Formula  Symmetry  System  Method  M_tot per cell [μB]
Mo4SSe3Te4  P3m1  neutral antisite Mo on the Se sublattice (site 3 of 3), 48-atom cell  r2SCAN+rVV10  2